Compound; Space group; Functional; Average surface energy γ_avg of the Wulff particle [J/m2]; Wulff area fraction of the main facet family [%]; Flatness of the Wulff polyhedron; Elongation of the Wulff shape; ECS sphericity; Formation energy E_f of 5 nm NPs [eV per atom]
orthorhombic ScGe₃; Cmcm; GGA-PBEsol; 1.106; 39; 1.04; 1.05; 0.95; -0.323
KZrS2; R-3m; r²SCAN+rVV10; 0.50; 92; 1; 1.09; 0.83; -1.682